Within AMSET without the carriers' screening of phonons (r²SCAN's bands fitted to HSE06's, with spin-orbit coupling), Cs$_{2}$NaPd$_{3}$IrTe$_{6}$ in R-3m (temperature: 300, bands: hse06, carriers: holes, doping: 19) is found to have an AMSET thermopower at 300 K for 10¹⁹ cm⁻³ hole doping of 428 uV/K, an AMSET power factor S²σ at optimal hole doping at 300 K of 12.0 μW/(cm K²), a doping-optimised p-type AMSET power factor along the most favourable axis at 300 K of 13.6 μW/(cm K²), a best-to-worst-axis S²σ ratio at 300 K from AMSET, at the hole concentration that maximises the best-axis S²σ of 1.5 and a ZT_max (p-type, T = 300 K, κ$_{ph}$ assumed) of 0.32.

Lu3Au3Bi4 in I-43d (temperature: 300, bands: hse06, carriers: holes, doping: 19) was studied in AMSET without the carriers' screening of phonons (r²SCAN's bands fitted to HSE06's, with spin-orbit coupling), where its AMSET thermopower at 300 K for 10¹⁹ cm⁻³ hole doping equals 407 uV/K, its AMSET power factor S²σ at optimal hole doping at 300 K equals 106.8 μW/(cm K²), its doping-optimised p-type AMSET power factor along the most favourable axis at 300 K equals 106.8 μW/(cm K²), its best-to-worst-axis S²σ ratio at 300 K from AMSET, at the hole concentration that maximises the best-axis S²σ equals 1.0 and its ZT_max (p-type, T = 300 K, κ$_{ph}$ assumed) equals 1.17.